Computed values

HSE06+rVV10 on r²SCAN+rVV10 geometries predicts that one Re atom on free-standing monolayer 1H-WSe2 with two neighbouring empty Se columns (remark: not checked against measurements; leaving the opening costs more; at its deepest site the atom has taken the place of one W, which it pushed off) has a barrier to pass through the sheet from its deepest site of 0.69 eV. rev-vdW-DF2 on r²SCAN+rVV10 geometries predicts that one In atom on a perfect, vacancy-free 1H-WSe2 ML sheet (freestanding) (remark: not checked against measurements) has a barrier to pass through the sheet from its deepest site of 5.73 eV.